DFT results

| Crystal | Symmetry | Case | Method | Work function Φ [eV] |
|---|---|---|---|---|
| La3Al2Sn2(010) slab | Immm, No. 71 | 11.4 Å film | HSE06 | 3.48 |
| Ti4InBiN2 | P-6m2 | (11-20) surface, 8.0 Å film | N12 | 3.35 |